Formula & System & Method & Remark & Average length of the stretching bonds [angstrom] \\
\hline
OH-terminated α-cristobalite SiO$_{2}$(101) with 4.9 single Si-OH groups per nm² & band of the O-H stretch of hydrogen-bonded OH bonded to Si (one mode per cell) at the reacting site after the step O-HfCl3* + H2O2 → O-HfCl2(OOH)* + HCl (earlier: HfCl4 binds at O-H and loses Cl as HCl), 1.6 nm² cell & HSE06-D3(BJ) & the product may have lower forms & 0.969 \\